DFT results

When solid Dy(thd)3(bipy) (molecular solid crystallizing in P1̄, primitive cell containing 2 formula units) is calculated with rev-vdW-DF2, the average Dy–O bond length is 2.316 Å, the average Dy–N bond length is 2.575 Å, the nearest H–H distance between neighbouring molecules is 2.03 Å, the intermolecular d_min(C···H) is 2.69 Å and the nearest C–C distance between neighbouring molecules is 3.38 Å.